First-principles data

tetragonal IrRhWNb (I-4m2) by r2SCAN -> colour parameter L* 82, color coordinate a* -2, yellowness (b*) 0.00, C*ab 2
orthorhombic PtYbGe2 (Immm) by r2SCAN -> colour parameter L* 74, color coordinate a* 0.00, yellowness (b*) 3, C*ab 3
monoclinic Zn6AuNi (C2/m) by r2SCAN -> colour parameter L* 82, color coordinate a* 4, yellowness (b*) -3, C*ab 5
tetragonal FeMnSrC2 (I-4m2) by r2SCAN -> colour parameter L* 71, color coordinate a* 0.00, yellowness (b*) 10, C*ab 10
monoclinic Ga3AgZr2 (Cm) by r2SCAN -> colour parameter L* 75, color coordinate a* 1, yellowness (b*) 0.00, C*ab 1
TbPdSb (P63/mmc) by r2SCAN -> colour parameter L* 76, color coordinate a* -2, yellowness (b*) 10, C*ab 10
tetragonal PdSrBN (P4/nmm) by r2SCAN -> colour parameter L* 64, color coordinate a* 2, yellowness (b*) 2, C*ab 3
monoclinic Zr2HfY3N6 (C2/m) by r2SCAN -> colour parameter L* 80, color coordinate a* 12, yellowness (b*) 82, C*ab 83